| Compound | Symmetry | System | Theory | Remark | Result |
|---|---|---|---|---|---|
| Cu3AsS4 | P-43m | (110) surface, ending in CuAsS2 over Cu2S2 | r²SCAN | - | E_vac − EF 5.55 eV |
| Al6C3N2 | R-3m | interstitial H, in the growth that favours it most | r2SCAN with HSE06 band edges | further charges may be stable | defect formation energy at mid-gap 0.60 eV |
| BPd4 (1 1 0) surface | C2/c | top layer Pd, then Pd, Pd and B | r²SCAN | - | E_vac − EF 4.66 eV |
| Ho2CoIn8 | P4/mmm | (001) surface, ending in 2 In over HoIn | r²SCAN | - | E_vac − EF 4.36 eV |
| Ba2ZnWO6 | Fm-3m | (100) surface, ending in half a plane of Ba over O | r²SCAN | - | vertical relaxation of surface barium (negative towards the centre of the slab) -0.24 Å |
| platinum digermanide (1 0 1) surface | Pnnm | top layer Ge, then Pt | r²SCAN | - | vertical relaxation of surface germanium (negative towards the centre of the slab) -0.18 Å |
| Ca4O5Sr (1 0 1) surface | C2/m | top layer Ca4O5Sr, then Ca4O5Sr | r²SCAN | - | vertical relaxation of surface oxygen (negative towards the centre of the slab) -0.06 Å; vertical relaxation of surface calcium (negative towards the centre of the slab) -0.06 Å; vertical relaxation of surface strontium (negative towards the centre of the slab) 0.08 Å |
| CeGa2GdI2 | P3m1 | - | r2SCAN+rVV10 | - | monolayer strain on release from the crystal 0.0 %; d_interlayer (bulk) 11.65 Å; d_min (interlayer, atom to atom) 4.19 Å |
| H4Rb2Zn (1 0 0) surface | Pnma | top layer Rb, then H, from the bulk band edges | HSE | - | IP 4.41 eV |
| Cd4MgSe5 | I-4 | Va(Mg) center, defect formation energy minimized over growth conditions | r2SCAN+rVV10 with HSE06 band edges | further charges may be stable | defect formation energy at mid-gap 1.82 eV |
| strontium hexafluorozirconate (1 1 1) surface | Cmme | top layer F (out of SrF), then F, F, Sr (out of SrF) and ZrF, from the bulk band edges | r²SCAN | - | IP 9.58 eV |
| indium monosulfide | R3m | N(S) center, crystallographic site 3a located at 0, 0, 0.29 | HSE | - | (0/-1) level relative to the valence band maximum 0.71 eV; (0/-1) level's depth below the conduction band minimum 0.95 eV |
| C14H16CuN6S2 (0 1 0) surface | Cmc21 | top layer N, then 2 H, from the bulk band edges | HSE | - | electron affinity (EA) 3.32 eV |
| Ce3Si2S8Br | C2/c | (110) surface, ending in half a plane of Br over Ce | r²SCAN | - | filled surface-state position with respect to the VB maximum 0.53 eV; isotropic part of the surface stress tensor (positive for tension) -0.1 N/m |
| CaRuZn (0 1 1) surface | Imma | top layer half a layer of Zn, then Ca | r²SCAN | - | E_vac − EF 2.74 eV |
| yttrium orthovanadate | I41/amd | Si(V) center | r2SCAN with HSE06 band edges | further charges may be stable | number of unpaired electrons (q = 0) 1; number of unpaired electrons (q = -1) 0.00 |